DFT results

Calculations on a nearest-neighbor Mg_Ga–Cd_Ga pair in GaN (charge -1, spin 1/2, about Cs symmetry, nucleus: Ga with 4 N at 1.91 to 1.95 Å, 1.91 Å from the atom with the most spin, mean of 2 alike) with HSE (remark: the isotropic part lacks core polarization) yield an isotropic ⁶⁹Ga hyperfine coupling a of -88.8 MHz and an axial ⁶⁹Ga hyperfine coupling b (A∥ = a + 2b) of -1.16 MHz. Calculations on a nearest-neighbor Mo_In–Ga_In pair in bixbyite In2O3 [Ia-3, No. 206] (charge +2, spin 1/2, on the In site with 6 O at a mean 2.19 Å and the In site with 6 O at a mean 2.19 Å, about C1 symmetry, nucleus: Ga with 5 O at 1.89 to 2.10 Å, part of the defect, 3.51 Å from the atom with the most spin) with HSE (remark: the isotropic part lacks core polarization) yield an isotropic ⁶⁹Ga hyperfine coupling a of 12.8 MHz and an axial ⁶⁹Ga hyperfine coupling b (A∥ = a + 2b) of 0.55 MHz.